When PbHgSe2 in C2/m is calculated with r2SCAN meta-GGA, the calculated density is 8.868 g/cm^3, the mean distance to the closest neighbouring atom is 2.930 Å, the a-axis lattice constant is 13.95 Å, the cell parameter along the b axis is 4.208 Å, the c is 7.295 Å and the angle between the a and c axes of the conventional cell is 98.45 °.
When GeAs4STe6 in P-3m1, no. 164 (+1% (0001) biaxial strain) is calculated with r2SCAN0, the calculated band-gap energy is 1.06 eV.
We ran DFT (PBEsol) on ZrHf3N4 (zirconium hafnium nitride) in Cmmm, no. 65 (fixed ZrTi3N4 cell) and found that its calculated band-gap energy is 0.00 eV.
We ran MACE-MPA-0 (machine-learned potential) on TiHf2GeO8 in Cmmm, no. 65 and found that its volume is 11.5 A^3/atom.